{"formula": "amorphous 1:3:6 indium-gallium-zinc oxide", "case": "Ga atom (bonded to 4 O at 1.83 to 1.92 Å), defect-free, quenched sample 4", "xc": "r2SCAN meta-GGA", "remark": "such values missed their lab check; a learned potential made the glass", "quadrupole coupling C_Q of ⁷¹Ga [MHz]": -11.0, "field-gradient asymmetry η": 0.55}
{"formula": "amorphous InGaZnO4 (cooled at 3 K/ps)", "case": "Ga atom (bonded to 4 O; 3.43 Å from the defect) at an O vacancy holding one H (charge +1; as H on metal; the missing O was bonded to 1 In and 2 Ga; nearest metals Ga at 1.5 Å, Ga at 2.0 Å, In at 2.5 Å, In at 3.2 Å and Ga at 3.6 Å)", "xc": "r2SCAN meta-GGA", "remark": "such values missed their lab check; a learned potential made the glass; includes a lasting rearrangement of the glass", "quadrupole coupling C_Q of ⁷¹Ga [MHz]": 17.1, "field-gradient asymmetry η": 0.84}
{"formula": "amorphous Ga2O3", "case": "Ga atom (bonded to 5 O; to 6 O without the defect; 2.08 Å from the defect) at an O vacancy (charge +2; the missing O was bonded to 4 Ga; nearest metals Ga at 1.9 Å, Ga at 2.1 Å, Ga at 2.4 Å, Ga at 2.6 Å and Ga at 3.1 Å)", "xc": "r2SCAN meta-GGA", "remark": "such values missed their lab check; a learned potential made the glass", "quadrupole coupling C_Q of ⁷¹Ga [MHz]": -17.2, "field-gradient asymmetry η": 0.30}
{"formula": "amorphous Ga-Zn mixed oxide with a molar Ga-to-Zn ratio of 2:1", "case": "Ga atom (bonded to 4 O; 2.39 Å from the defect) at an O vacancy (charge +2; the missing O was bonded to 3 Ga; nearest metals Ga at 2.4 Å, Ga at 2.5 Å, Ga at 2.6 Å, Ga at 2.8 Å and Zn at 3.0 Å)", "xc": "HSE06 on r2SCAN geometries", "remark": "such values missed their lab check; a learned potential made the glass; includes a lasting rearrangement of the glass", "quadrupole coupling C_Q of ⁷¹Ga [MHz]": -19.3}
{"formula": "amorphous In-Ga-Zn oxide (In:Ga:Zn = 3:2:1)", "case": "Ga atom (bonded to 4 O; 3.03 Å from the defect) at an O vacancy (charge 0; the missing O was bonded to 2 In and 1 Ga; nearest metals In at 1.8 Å, In at 2.3 Å, Ga at 2.6 Å, Ga at 3.0 Å and Ga at 3.3 Å)", "xc": "HSE06 on r2SCAN geometries", "remark": "such values missed their lab check; a learned potential made the glass; it may ionize in a larger cell", "quadrupole coupling C_Q of ⁷¹Ga [MHz]": -10.8}
{"formula": "amorphous In-Ga-Zn oxide (In:Ga:Zn = 1:3:2)", "case": "Ga atom (neighbours O at 1.78, 1.82, 1.86 and 1.88 Å; nearest metal Ga at 3.07 Å; 2.3 Å from the defect) at interstitial H (charge +1; as a hydroxyl; nearest metals Ga at 2.3 Å, Zn at 2.4 Å, Zn at 2.7 Å, Zn at 2.7 Å and Ga at 3.2 Å)", "xc": "LAK on r2SCAN geometries", "remark": "such values missed their lab check; a learned potential made the glass", "quadrupole coupling C_Q of ⁷¹Ga [MHz]": -15.2, "field-gradient asymmetry η": 0.76}
{"formula": "amorphous Ga-Zn mixed oxide with a molar Ga-to-Zn ratio of 1:1", "case": "Ga atom (bonded to 5 O; 2.60 Å from the defect) at interstitial H (charge +1; as a hydroxyl; nearest metals Zn at 2.4 Å, Zn at 2.4 Å, Zn at 2.5 Å, Ga at 2.6 Å and Ga at 2.7 Å)", "xc": "r2SCAN meta-GGA", "remark": "such values missed their lab check; a learned potential made the glass; includes a lasting rearrangement of the glass", "quadrupole coupling C_Q of ⁷¹Ga [MHz]": -16.5, "field-gradient asymmetry η": 0.22}
{"formula": "amorphous 2:1:2 indium-gallium-zinc oxide", "case": "Ga atom (bonded to 5 O; 3.61 Å from the defect) at an O vacancy (charge +2; the missing O was bonded to 2 In and 1 Zn; nearest metals In at 2.1 Å, In at 2.4 Å, Zn at 2.7 Å, Ga at 3.1 Å and Zn at 3.4 Å)", "xc": "HSE06 on r2SCAN geometries", "remark": "such values missed their lab check; a learned potential made the glass", "quadrupole coupling C_Q of ⁷¹Ga [MHz]": -17.3}
{"formula": "amorphous 1:4:1 indium-gallium-zinc oxide", "case": "Ga atom (bonded to 4 O; 3.40 Å from the defect) at an O vacancy (charge 0; the missing O was bonded to 1 In and 2 Ga; nearest metals In at 1.1 Å, Ga at 1.5 Å, Ga at 3.2 Å, Ga at 3.3 Å and Ga at 3.4 Å)", "xc": "r2SCAN meta-GGA", "remark": "such values missed their lab check; a learned potential made the glass; includes a lasting rearrangement of the glass", "quadrupole coupling C_Q of ⁷¹Ga [MHz]": 16.5, "field-gradient asymmetry η": 0.64}
{"formula": "amorphous 1:1:2 indium-gallium-zinc oxide", "case": "Ga atom (bonded to 4 O; 4.00 Å from the defect) at an O vacancy holding two H (charge 0; as two H on metals; the missing O was bonded to 3 In and 1 Zn; nearest metals In at 2.1 Å, Zn at 2.3 Å, In at 2.5 Å, In at 2.6 Å and Zn at 3.4 Å)", "xc": "HSE06 on r2SCAN geometries", "remark": "such values missed their lab check; a learned potential made the glass; includes a lasting rearrangement of the glass", "quadrupole coupling C_Q of ⁷¹Ga [MHz]": 15.5}
{"formula": "amorphous 2:1:1 indium-gallium-zinc oxide", "case": "Ga atom (bonded to 4 O; 3.65 Å from the defect) at an O vacancy (charge 0; the missing O was bonded to 1 In, 1 Ga and 1 Zn; nearest metals Ga at 1.5 Å, In at 1.7 Å, Zn at 2.0 Å, Ga at 3.1 Å and Zn at 3.5 Å)", "xc": "r2SCAN meta-GGA", "remark": "such values missed their lab check; a learned potential made the glass", "quadrupole coupling C_Q of ⁷¹Ga [MHz]": 8.2, "field-gradient asymmetry η": 0.76}
{"formula": "amorphous In-Ga mixed oxide with a molar In-to-Ga ratio of 1:1", "case": "Ga atom (bonded to 4 O; to 5 O without the defect; 3.03 Å from the defect) at interstitial H (charge +1; as a hydroxyl; nearest metals In at 2.7 Å, In at 2.7 Å, In at 2.7 Å, Ga at 3.0 Å and In at 3.3 Å)", "xc": "LAK on r2SCAN geometries", "remark": "such values missed their lab check; a learned potential made the glass", "quadrupole coupling C_Q of ⁷¹Ga [MHz]": -16.8}